DFT results

We ran r2SCAN with semicore states on an O atom (bonded to 2 Ga and 1 Zn at 1.79 to 1.97 Å) in a-GaZnO (Ga:Zn = 5:1) (quenched sample no. 8, free of defects) (remark: such values missed their lab check; a learned potential made the glass) and found that its ¹⁷O NMR quadrupolar coupling parameter C_Q is 5.67 MHz.